When rhombohedral Al2 In1 N4 Sc1 (space group R-3m) (-1.2% biaxial strain in the (0001) plane) is calculated with r²SCAN, the calculated energy gap is 1.9 eV. When trigonal Pt1 S2 Se2 Ti1 (space group P-3m1) (at 4.5 GPa) is calculated with BEEF-vdW, the D(E) averaged from about 0.2 eV below to about 0.2 eV above EF is 0.224 states/eV per atom. We ran MS-PBEl on K2Cd2OSe2 (space group C2/m) (+1.5% biaxial strain in the (010) plane) and found that its volume is 28 Å³ per atom. When hexagonal Cu1 In1 (space group P6₃/mmc) (-3% uniaxial strain along [1-100]) is calculated with GGA-PBEsol, the lowest zone-centre optic mode frequency (negative when imaginary) is 110.7 1/cm. We ran GGA-PBEsol on rhombohedral Br6 Ca1 K2 Pb1 (space group R3) and found that its lowest zone-centre optic mode frequency (negative when imaginary) is 38.58 1/cm, its mean clamped-ion dielectric constant is 3.422, its directionally averaged long-wavelength refractive index is 1.850 and its ne − no is -0.005. When tetragonal Mg2 O3 Zn1 (space group P4/nmm) (+3% uniaxial strain along [100], other dimensions held) is calculated with ωB97X, the calculated smallest direct gap is 9.706 eV. When Ga3BN4 (space group P-43m) is calculated with RPA@r2SCAN, the E_form is -0.6 eV atom⁻¹. We ran HSE on orthorhombic Cd1 O4 Se1 (space group Pmn2₁) and found that its calculated smallest direct gap is 4.331 eV.